BaMnSi2O6 in Fdd2 by r²SCAN+U => net moment 0.00 μB per atom
BP in P-3m1 by r²SCAN => net moment 0.00 μB per atom
Cr3GeN in P-421m by r²SCAN => net moment 0.00 μB per atom
bandylite (CuH4BO4Cl) by r²SCAN+rVV10 (remark: the magnetic order is undecided) => net moment 0.00 μB per atom
Eu2Nb5O9 in P4/mmm by GGA-PBE => net moment 0.86 μB per atom
Cs3Mg2F7 in I4/mmm by r²SCAN => net moment 0.00 μB per atom
BaPtS in P63/mmc by r²SCAN => net moment 0.00 μB per atom
Rb4BiSbCl12 in R-3m by r²SCAN+rVV10 => net moment 0.00 μB per atom